Simulation summary

r²SCAN predicts that the (110) face of VIr₂Al₈ [Immm] has a γ_surf of 1.73 J/m2.